Simulation summary

Q: What does r2SCAN-D4//ωB97X-D3(BJ) give for the gas-phase dissociative ionization e⁻ + Y(iPr-fmd) → Y + iPr-fmd⁺ (rearranged) + 2 e⁻ (iPr-fmd: N,N'-diisopropylformamidinato) (remark: not checked against measurements; an atom's spin-orbit lowering may be too small)?
A: The thermodynamic energy threshold E_thr at 0 K is 10.12 eV.

Task: estimate the B2GP-PLYP-D3(BJ)//ωB97X-D3(BJ) result for the gas-phase dissociative electron attachment e⁻ + AsH2(NEtMe) → AsH2 + NEtMe⁻ (remark: not checked against measurements).
Answer: thermodynamic energy threshold E_thr at 0 K 1.67 eV

Q: What does ωB97M-V//ωB97X-D3(BJ) give for the electron-attachment-induced fragmentation of vapor-phase GeHFCl into GeHF⁻ and neutral Cl (remark: not checked against measurements)?
A: The thermodynamic energy threshold E_thr at 0 K is 1.62 eV.

Task: estimate the PBE0-D3(BJ)//ωB97X-D3(BJ) result for the gas-phase dissociative electron attachment e⁻ + MeCp → C5H4⁻ (SMILES [C]1C=CC=C1) + CH3 (parent molecule: methylcyclopentadienyl radical) (remark: not checked against measurements).
Answer: thermodynamic energy threshold E_thr at 0 K 2.78 eV

Task: estimate the r2SCAN-D4//ωB97X-D3(BJ) result for the gas-phase dissociative ionization e⁻ + BMe3(OH2) → BMe3 + H2O⁺ + 2 e⁻ (remark: not checked against measurements).
Answer: thermodynamic energy threshold E_thr at 0 K 12.42 eV

Task: estimate the ωB97M-V//ωB97X-D3(BJ) result for the gas-phase EI fragmentation GaCl(OH) + e⁻ → [Ga(OH)]⁺ + Cl + 2e⁻ (remark: not checked against measurements).
Answer: thermodynamic energy threshold E_thr at 0 K 11.71 eV

Task: estimate the B2GP-PLYP-D3(BJ)//ωB97X-D3(BJ) result for the reaction SiCl2(NCO)(g) + e⁻ → SiCl2⁺(g) + NCO⁻(g) + e⁻ (remark: not checked against measurements).
Answer: thermodynamic energy threshold E_thr at 0 K 9.22 eV

Q: What does ωB97M-V//ωB97X-D3(BJ) give for the gas-phase dissociative ionization e⁻ + RhI3 → RhI2⁺ (rearranged) + I + 2 e⁻ (remark: not checked against measurements; unsure, as CCSD(T) disagrees; includes a large, rough spin-orbit shift; a ground state's spin is unsure)?
A: The thermodynamic energy threshold E_thr at 0 K is 10.00 eV.

Q: What does CCSD(T)//ωB97X-D3(BJ) give for the gas-phase dissociative electron attachment e⁻ + EtOH → OEt⁻ + H (parent molecule: ethanol) (remark: not checked against measurements)?
A: The thermodynamic energy threshold E_thr at 0 K is 2.77 eV.

Q: What does ωB97M-V//ωB97X-D3(BJ) give for the gas-phase dissociative electron attachment e⁻ + SbH2(OEt) → SbH2⁻ + OEt (remark: not checked against measurements; a structure keeps a stray imaginary mode)?
A: The thermodynamic energy threshold E_thr at 0 K is 1.34 eV.

Task: estimate the CCSD(T)//ωB97X-D3(BJ) result for the gas-phase dissociative electron attachment e⁻ + Rh(CO)(CNMe) → Rh(CNMe)⁻ + CO (CNMe: methyl isocyanide) (remark: not checked against measurements).
Answer: thermodynamic energy threshold E_thr at 0 K 0.77 eV

Q: What does PBE0-D3(BJ)//ωB97X-D3(BJ) give for the gas-phase dissociative electron attachment e⁻ + nBuNH2 → nPr⁻ + CH2NH2 (parent molecule: butylamine) (remark: not checked against measurements)?
A: The thermodynamic energy threshold E_thr at 0 K is 3.47 eV.